| Compound | Symmetry | Functional | Result | expt. |
|---|---|---|---|---|
| Na2Pd3Ge5 | Ibam | r²SCAN | density 6.53 g/cm3; energy above the lowest-energy combination of other phases 49 meV per atom; crystal binding energy relative to isolated atoms 3.68 eV/atom; electronic DOS g(EF) 0.32 per eV per atom | - |
| Rb2HfI4Br2 | I4/mmm | r²SCAN | density 4.58 g/cm3; energy above the lowest-energy combination of other phases 2 meV per atom; crystal binding energy relative to isolated atoms 3.28 eV/atom | - |
| ReSbO6 | R-3 | r²SCAN | density 6.90 g/cm3; energy above the lowest-energy combination of other phases 45 meV per atom; crystal binding energy relative to isolated atoms 4.89 eV/atom | - |
| TlBiP2S6 | P21 | r2SCAN+rVV10 | density 4.65 g/cm3; energy above the lowest-energy combination of other phases -17 meV per atom; crystal binding energy relative to isolated atoms 3.48 eV/atom | - |
| Hg2NbCl7 | Cc | r2SCAN+rVV10 | density 4.63 g/cm3; energy above the lowest-energy combination of other phases 17 meV per atom; crystal binding energy relative to isolated atoms 2.97 eV/atom | - |
| CaIrInH6 | F-43m | r²SCAN | density 5.44 g/cm3; energy above the lowest-energy combination of other phases 153 meV per atom; crystal binding energy relative to isolated atoms 3.15 eV/atom | - |
| Ca4BiBr5 | Cmmm | r2SCAN+rVV10 | density 3.88 g/cm3; crystal binding energy relative to isolated atoms 3.84 eV/atom | - |
| Nb2CS MAX phase | - | r²SCAN | density 6.91 g/cm3; electronic DOS g(EF) 0.45 per eV per atom | - |
| Rh2TlP2 | I4/mmm | r²SCAN | density 7.84 g/cm3; crystal binding energy relative to isolated atoms 4.50 eV/atom; electronic DOS g(EF) 0.326 per eV per atom | - |
| SrAu | Cmcm | r²SCAN | density 8.02 g/cm3; energy above the lowest-energy combination of other phases -33 meV per atom; crystal binding energy relative to isolated atoms 3.43 eV/atom; electronic DOS g(EF) 0.62 per eV per atom | - |
| BaSrNH | R3m | r²SCAN | density 4.56 g/cm3; energy above the lowest-energy combination of other phases 54 meV per atom; crystal binding energy relative to isolated atoms 3.41 eV/atom | - |
| CuPtAsS2 | Cmc21 | r²SCAN | density 7.55 g/cm3; energy above the lowest-energy combination of other phases -46 meV per atom; crystal binding energy relative to isolated atoms 4.15 eV/atom | CuPtAsS2 (daomanite, Ama2): density = 7.57 g/cm³ |
| KSc(SO4)2 | P-3 | r2SCAN+rVV10 | density 2.80 g/cm3; energy above the lowest-energy combination of other phases -25 meV per atom; crystal binding energy relative to isolated atoms 5.09 eV/atom | KSc(SO4)2 (monoclinic, KFe(SO4)2 type, C2/m): density = 2.49 g/cm³ (directly measured density) |
| CaIr2Si2 | I4/mmm | PBEsol | density 9.71 g/cm3; electronic DOS g(EF) 0.28 per eV per atom | - |
| RbNaZn2Bi2 | P-3m1 | r²SCAN | density 5.81 g/cm3; energy above the lowest-energy combination of other phases 6 meV per atom; crystal binding energy relative to isolated atoms 1.88 eV/atom; electronic DOS g(EF) 0.01 per eV per atom | - |
| MgAlCrO4 | Imma | r2SCAN+U | density 4.00 g/cm3; energy above the lowest-energy combination of other phases 1 meV per atom | - |
| Be4WO7 | F-43m | r²SCAN | density 5.04 g/cm3; energy above the lowest-energy combination of other phases 36 meV per atom; crystal binding energy relative to isolated atoms 6.31 eV/atom | - |
| SnO(CO3) | Amm2 | r2SCAN+rVV10 | density 5.59 g/cm3; crystal binding energy relative to isolated atoms 5.10 eV/atom | - |
| PdAgPb4 | I422 | r²SCAN | density 11.64 g/cm3; energy above the lowest-energy combination of other phases 35 meV per atom; crystal binding energy relative to isolated atoms 3.13 eV/atom; electronic DOS g(EF) 0.40 per eV per atom | - |
| KSn3SbTe5 | Cm | r²SCAN | density 5.56 g/cm3; crystal binding energy relative to isolated atoms 2.83 eV/atom | - |
| BaSn2I6 | P-31m | r2SCAN+rVV10 | density 4.59 g/cm3; energy above the lowest-energy combination of other phases 64 meV per atom; crystal binding energy relative to isolated atoms 2.97 eV/atom | - |
| MgIn2Se4 | P-1 | r2SCAN+rVV10 | density 4.96 g/cm3; energy above the lowest-energy combination of other phases -14 meV per atom; crystal binding energy relative to isolated atoms 3.48 eV/atom | - |
| ZrNiP | Pnma | PBEsol | density 7.26 g/cm3; electronic DOS g(EF) 0.48 per eV per atom | - |
| NaReO3 | Pm-3m | r²SCAN | density 7.54 g/cm3; energy above the lowest-energy combination of other phases 19 meV per atom; crystal binding energy relative to isolated atoms 5.28 eV/atom; electronic DOS g(EF) 0.30 per eV per atom | - |